Calculated properties

Task: estimate the PBEsol, harmonic result for AcSbS (P4/nmm).
Answer: lowest Γ-point optical phonon frequency (PBEsol, negative if imaginary) -80 cm-1, highest zone-centre vibrational frequency in PBEsol neglecting LO–TO splitting 216 cm-1, PBEsol frequency of the softest cell-doubling mode (negative values denote imaginary modes) -82 cm-1, most negative imaginary-mode wavenumber calculated with the PBEsol functional (0 if none) -82 cm-1 and highest phonon frequency calculated with PBEsol 244 cm-1

Task: estimate the r²SCAN result for CuFeO(OH)2F (Cc).
Answer: calculated density 4.59 g cm⁻³, E_compound − E_competing phases 15 meV atom⁻¹ and cohesive energy (E_coh) 4.19 eV atom⁻¹

Q: What does r²SCAN give for PtSnSb (P213)?
A: The net spin moment is 0.00 μB per atom.

Q: What does GGA-PBE give for MgV2F6 (P2)?
A: The calculated density is 3.68 g cm⁻³, the E_compound − E_competing phases is 90 meV atom⁻¹ and the cohesive energy (E_coh) is 4.92 eV atom⁻¹.